## unsupported (001) nanosheet comprising 6 cationic layers of orthorhombic Pca21-ZrO₂, [001] polar axis, 1×2 in-plane cell, 2 OH⁻ per 53 Å² cell bound to the positive side, each balanced by one H⁺ bound to the negative side
r2SCAN+rVV10 results
remark: not checked against measurements
average M–OH distance for OH bridging 2 metal centers on the P+ side: 2.21 Å
average net Bader charge of 2-fold cation-coordinated OH at the positive polar surface: -0.69 e

## a free-standing (111) film of 2 cation layers cut from polar orthorhombic (Pca21) HfO2, polar axis c, with 4 H2O taken up on each face per 45 Å² cell
r2SCAN+rVV10 results
remark: not checked against measurements
average M–OH distance for OH bridging 2 metal centers on the P+ side: 2.18 Å
average net Bader charge of 2-fold cation-coordinated OH at the positive polar surface: -0.70 e
average M–OH distance for OH bridging 3 metal centers on the P+ side: 2.29 Å
average net Bader charge of 3-fold cation-coordinated OH at the positive polar surface: -0.70 e
mean metal–H₂O distance for H₂O bonded to 1 metal atom at the positive polar face: 2.38 Å
⟨q_Bader⟩ for H₂O coordinated by 1 cation on the positive polar face: -0.01 e

## unsupported (111) nanosheet comprising 5 cationic layers of orthorhombic Pca21-Hf₀.₅Zr₀.₅O₂, polar axis c, Hf and Zr in alternate planes, with 1 × (O replaced by N on the positive face and H⁺ added on the negative face) per 45 Å² cell
r2SCAN+rVV10 results
remark: not checked against measurements
d_avg(OH–cation) for 2-fold coordination at the negative polar surface: 2.20 Å
mean q_Bader of OH bound to 2 cations (P− surface): -0.71 e